First-principles data

r²SCAN gives Ba3Au4Zn7 [C2/m] a width of the energy range where the principal components of Re ε differ in sign of 0.00 eV and an average interband ε₂ between 800 and 2500 nm of 43.
r²SCAN predicts that SrMg3Al [P21/m] has a width of the energy range where the principal components of Re ε differ in sign of 0.00 eV and an average interband ε₂ between 800 and 2500 nm of 38.
r²SCAN gives IrTa14W [Cmmm, #65] a width of the energy range where the principal components of Re ε differ in sign of 0.00 eV and an average interband ε₂ between 800 and 2500 nm of 38.
r2SCAN+rVV10 gives SbSn3 [C222, #21] a width of the energy range where the principal components of Re ε differ in sign of 0.00 eV and an average interband ε₂ between 800 and 2500 nm of 56.
r²SCAN gives N3Ti4 [I4/mmm, #139] a width of the energy range where the principal components of Re ε differ in sign of 0.00 eV and an average interband ε₂ between 800 and 2500 nm of 41.
r²SCAN gives Ag3ZnSn [P21/m] a width of the energy range where the principal components of Re ε differ in sign of 0.00 eV and an average interband ε₂ between 800 and 2500 nm of 44.
r²SCAN predicts that SrNiIrZn [R3m] has a width of the energy range where the principal components of Re ε differ in sign of 0.00 eV and an average interband ε₂ between 800 and 2500 nm of 31.
r²SCAN gives Ge4Ni4Y3 [Immm, #71] a width of the energy range where the principal components of Re ε differ in sign of 0.00 eV and an average interband ε₂ between 800 and 2500 nm of 34.
r²SCAN gives BaNi5 [P6/mmm] a width of the energy range where the principal components of Re ε differ in sign of 0.00 eV and an average interband ε₂ between 800 and 2500 nm of 35.
r²SCAN predicts that MgRh4Sc2Y [R-3m, #166] has a width of the energy range where the principal components of Re ε differ in sign of 0.00 eV and an average interband ε₂ between 800 and 2500 nm of 41.
r²SCAN gives AgAu2Bi2 [P4/mbm, #127] a width of the energy range where the principal components of Re ε differ in sign of 0.00 eV and an average interband ε₂ between 800 and 2500 nm of 46.
r²SCAN gives LaMg4Zn [P-62m] a width of the energy range where the principal components of Re ε differ in sign of 0.00 eV and an average interband ε₂ between 800 and 2500 nm of 54.
r²SCAN predicts that NiRh2Si3Y2 [Amm2, #38] has a width of the energy range where the principal components of Re ε differ in sign of 0.00 eV and an average interband ε₂ between 800 and 2500 nm of 32.
r²SCAN gives CuPdV [P4/nmm, #129] a width of the energy range where the principal components of Re ε differ in sign of 0.00 eV and an average interband ε₂ between 800 and 2500 nm of 46.
r²SCAN predicts that Ba3Ga2GeSn [Imm2, #44] has a width of the energy range where the principal components of Re ε differ in sign of 0.20 eV and an average interband ε₂ between 800 and 2500 nm of 11.
r²SCAN gives Cu3Sr2Zn [Fmmm, #69] a width of the energy range where the principal components of Re ε differ in sign of 0.00 eV and an average interband ε₂ between 800 and 2500 nm of 20.